Computed values

With DD-PBE0 on HSE06 geometries, we obtain for Ca on Al's site next to Sc on Al's site in wurtzite AlN (P63mc) (charge +1, spin 1, about Cs symmetry, nucleus: Ca with 5 N at 2.18 to 2.75 Å, part of the defect, 2.22 Å from the atom with the most spin) a quadrupole coupling eQVzz/h of ⁴³Ca of -3.86 MHz and a net spin on the atom (in its Voronoi cell) of 0.100 electrons. With transition-state theory with Eckart tunneling on ωB97M-V//ωB97X-D3(BJ), we obtain for WO₂Cl₂ + BBr₃ → WO₂BrCl + BBr₂Cl (gas-phase ligand exchange) (remark: not checked against measurements) a log10 of the reaction probability per collision (100 °C, high-pressure limit) of -10.2, a log10 of the reaction probability per collision (200 °C, high-pressure limit) of -9.3, a log10 of the reaction probability per collision (300 °C, high-pressure limit) of -8.7 and a log10 of the reaction probability per collision (400 °C, high-pressure limit) of -8.3. With LAK on r2SCAN geometries, we obtain for an O atom (bonded to 3 Ga; 3.01 Å from the defect) at interstitial H (charge -1; as a hydroxyl; nearest metals Ga at 2.6 Å, In at 2.7 Å, Ga at 2.8 Å, Ga at 2.9 Å and Ga at 3.2 Å) in amorphous oxide of In and Ga in the atomic ratio 1:5 (remark: such values missed their lab check; a learned potential made the glass; metals trap two of the electrons, and in HSE06 such forms are almost never as stable as charge +1; includes a lasting rearrangement of the glass) a quadrupole coupling C_Q of ¹⁷O of 5.36 MHz. Calculations on an O–Hf defect pair (Oᵢ–Hf_Y) in cubic Y₂O₃ (Ia-3) (charge +1, on the Y site with 6 O at 2.25 to 2.33 Å, atom: O with 1 O at 1.49 Å, 1 Hf at 2.13 Å and 2 Y at 2.28 to 2.45 Å, part of the defect) with r2SCAN yield a Bader charge of O (ground state) of -0.74 e and a change in the Bader charge of O (from the perfect crystal) of 0.73 e. Calculations on an O atom (bonded to 2 Ga and 1 Zn; 3.64 Å from the defect) at an O vacancy holding one H (charge +1; as H on metal; the missing O was bonded to 2 Ga and 1 Zn; nearest metals Ga at 1.8 Å, Zn at 2.1 Å, Ga at 2.7 Å, Ga at 3.6 Å and Ga at 3.6 Å) in amorphous Ga-Zn oxide (Ga:Zn = 2:1) with LAK on r2SCAN geometries (remark: such values missed their lab check; a learned potential made the glass) yield a quadrupole coupling C_Q of ¹⁷O of 5.63 MHz. Calculations on the reaction O-Cu(acac)* + H2 → O-CuH* + Hacac (co-reactant's ligand exchange; following O-H* + Cu(acac)2 → O-Cu(acac)* + Hacac; the grafted Cu is bonded to one O of the surface) on α-cristobalite SiO2(101) with 4.9 single silanols per nm² (1.63 nm² cell) with r2SCAN+rVV10 (remark: not checked against measurements) yield an adsorption energy before reaction (negative if bound) of -0.09 eV, a reaction energy (from the separated reactants to the separated products) of 1.58 eV, a reaction energy (from the separated reactants to the adsorbed products, before desorption) of 0.50 eV and a desorption energy of the gaseous product of 1.08 eV. Calculations on a RuAl(110)/FE-Hf₀.₅Zr₀.₅O₂(001) (Pca2_1)/RuAl(110) junction at zero bias (short circuit) (8 cation planes thick, ordered alloy, CsCl-type RuAl strained to fit the film, abrupt single-domain model, polarization counted from cubic fluorite, with 1/2 O removed and 1/2 F added for each outermost cation at its top interface, polarized away from the top interface) with TASK on r2SCAN+rVV10 geometries (remark: not checked against measurements) yield an out-of-plane electric field in the film (negative if it opposes the polarization) of 1.2 MV/cm. With r2SCAN+rVV10, we obtain for wz-GaN:Zn,Ge with 25% Zn and 25% Ge as percentages of all cation sites (unstressed, one Ga₂₄Zn₁₂Ge₁₂N₄₈ SQS, uniform polarity inversion across the flat-layer hexagonal state) (remark: not checked against measurements) a switching barrier of 457.6 meV per formula unit, an energy of the reversed state relative to the start, with the dopants left in place of 9.4 meV per formula unit and a spontaneous polarization (half the charge switched along c) of 134.5 μC/cm². With rev-vdW-DF2, we obtain for the reaction Ir(acac)3(g) + 3/4 CH3OH(g) → Ir(s) + 3 Hacac(g) + 3/4 CO(g) (Hacac: acetylacetone (enol), acac: acetylacetonate) (remark: this method missed its lab check, putting depositions too far uphill) an electronic reaction energy of -0.20 eV, a reaction free energy with each gas at 1 bar (200 °C) of -2.17 eV, a reaction free energy with each gas at 1 bar (300 °C) of -2.53 eV and a reaction free energy with each gas at 1 bar (400 °C) of -2.89 eV. Calculations on a Ca dopant on a Zr site in monoclinic ZrO₂ (P2₁/c) (charge -1, spin 1/2, about C1 symmetry, nucleus: Zr with 7 O at 2.03 to 2.31 Å, 4.55 Å from the atom with the most spin) with HSE06 (remark: this charge is never the stable one) yield a quadrupole coupling eQVzz/h of ⁹¹Zr of -24.6 MHz, a field-gradient asymmetry η of 0.26 and a net spin on the atom (in its Voronoi cell) of 0.000 electrons. With r2SCAN, we obtain for BAs (F-43m) with 6.25% of the B atoms replaced by C (2.3×10²¹ cm⁻³) (periodically doped with neutral impurities, r2SCAN cell parameters from before doping, excluding SOC) (remark: the same calculation in HSE06 missed its lab check; the band is ill-defined at some k-points; the Fermi level is uncertain) a Fermi level above the valence band edge of 1.691 eV. With HSE06, we obtain for a Ni dopant on a Si site in zinc-blende SiGe (F-43m) (chemically ordered alloy, most stable configuration at every charge state) (remark: not checked against measurements) a change in formation energy at a hydrostatic volume change of -1.5% (charge +1, Fermi level at the valence band top) of -36 meV, a change in formation energy at a hydrostatic volume change of +1.5% (charge +1, Fermi level at the valence band top) of 32 meV, a change in formation energy at -2% biaxial strain in the (001) plane in the most favourable orientation (charge +1, Fermi level at the valence band top) of -172 meV and a change in formation energy at +1% strain under uniaxial stress along [110] in the most favourable orientation (charge +1, Fermi level at the valence band top) of 0 meV.